Task: estimate the r2SCAN on r2SCAN+rVV10 geometries result for intact adsorbed HCl on uncovered (0001) face of ruthenium (0.99 nm⁻² coverage) (remark: at best metastable, as a reacted form is lower).
Answer: Φ (with adsorbate) 4.59 eV

Q: What does r2SCAN on r2SCAN+rVV10 geometries give for the adsorbed product of the step OMe* → H2C=O* + H* (earlier: OMe is adsorbed alone) on bare Mo(110) (coverage 0.89 per nm²) (remark: the product may have lower forms)?
A: The Φ (with adsorbate) is 4.45 eV.

Task: estimate the r2SCAN on r2SCAN+rVV10 geometries result for reacted SiH3(NMe2) (split into C2H7NSi (on Al and Ru) and 2 × H (on Ru)) on pristine RuAl(110) (1.00 nm⁻² coverage) (remark: other products may be lower).
Answer: Φ (with adsorbate) 4.19 eV